DD-PBE0 on HSE06 geometries predicts that the arsenic–fluorine complex (AsN–FN) in wurtzite GaN (charge +1, spin 1/2, about C1 symmetry, nucleus: Ga with 3 N at 1.93 to 1.94 Å and 1 As at 2.31 Å, 3.69 Å from the atom with the most spin) (remark: this charge is never the stable one) has a quadrupole coupling eQVzz/h of ⁶⁹Ga of 8.06 MHz and a net spin on the atom (in its Voronoi cell) of 0.010 electrons.
DD-PBE0 on HSE06 geometries predicts that the carbon–chlorine complex (CO–ClO) in monoclinic Ga<sub>2</sub>O<sub>3</sub> (charge 0, spin 1/2, on the O site with 3 Ga at a mean 1.91 Å and the O site with 4 Ga at a mean 2.01 Å, about Cs symmetry, nucleus: Ga with 5 O at 1.91 to 2.09 Å and 1 C at 2.19 Å, 2.19 Å from the atom with the most spin) (remark: this charge is never the stable one) has a quadrupole coupling eQVzz/h of ⁶⁹Ga of 10.8 MHz and a net spin on the atom (in its Voronoi cell) of 0.087 electrons.